| compound | case | functional | remark | thermodynamic transition level ε(+2/+1) relative to the 4H-SiC valence band maximum [eV] |
|---|---|---|---|---|
| B_C substituent at a C dangling-bond site with three Si back-bonds near the Al₂O₃/4H-SiC(0001) interface | 1.1 Å into the 4H-SiC from its (0001̄) carbon-face interface with Al₂O₃ (interface 2) | HSE | one site in one model; one charge is only metastable; this method missed its lab check | -0.24 |